Task: estimate the r2SCAN+rVV10 with HSE06 band edges result for a silicon atom occupying an aluminum lattice site in copper aluminium ditelluride (CuAlTe2) in I-42d (growth conditions most conducive to defect formation).
Answer: E_f(q = +1, EF = E_VBM) -0.04 eV, E_f(q = 0, EF = E_VBM) 1.19 eV, E_f(q = -1, EF = E_VBM) 2.45 eV, E_f(q = -2, EF = E_VBM) 4.80 eV and E_f(q = -3, EF = E_VBM) 7.32 eV